First-principles data

In2CuNi2 [P3m1], (11-20) surface plane, 8.4 Å thick film by r2SCAN+rVV10 → surface energy 1.37 J/m²
NbTi2Zr2N5 [R3m], neutral Nb on the Ti site (NbTi) (site 2 of 2), 40-site supercell, all Δμ = 0 relative to the elemental phases by r2SCAN+SOC (remark: doubtful: the cells may differ in a second way, such as a distortion that only some of them made, so their differences needn't come from the stated change) → energy of formation 1.29 eV
Ir4YCa [F-43m] by DFT-PBEsol → mean density of states in a window of roughly ±0.4 eV centred on EF 0.796 states/eV per atom
BiIn2S [Fddd] by DFT-PBEsol → volume 26.0 Å³/atom
Ni5Pt6Co [Cmmm], (010) surface plane, 11.4 Å thick film by DFT-PBEsol → ⟨dNN⟩ 2.564 angstrom, z_max − z_min of the slab's atomic positions 9.425 angstrom, closest atom–atom distance 2.527 angstrom
HgSbP [P3m1], (11-20) surface, 9.6 Å film by DFT-PBEsol (remark: doubtful: the gap is so narrow that the bands may be crossed or inverted) → computed Eg (direct) 0.300 eV
Sc4Ge2Sb [I-42d], Bi substitutional on Sb (BiSb), sublattice concentration 1/4 by DFT-PBEsol → mean density of states in a window of roughly ±0.4 eV centred on EF 0.740 states/eV per atom
CuSc2Se [Cmcm], (001) surface plane, 11.6 Å thick film by PET-OMAD-S (machine-learned potential) → surface energy 1.25 J/m²
Zn8Au3AgZr4 [Imm2] by DFT-r2SCAN → ΔHf -0.37 eV per atom
NiGeP3 [Cc], (010) surface, 15.8 Å film by DFT-PBEsol → surface energy 0.91 J/m²
Pb3Sn2Se4Te [Cm], neutral Pb-on-Sn antisite (next to 6 Se), 30-atom cell by DFT-PBEsol → computed HOMO-LUMO energy gap ΔEHL 0.140 eV
B1 indium monoarsenide, Ta substitutional on In (TaIn), sublattice concentration 1/16 by mBEEF → mean density of states in a window of roughly ±0.4 eV centred on EF 0.459 states/eV per atom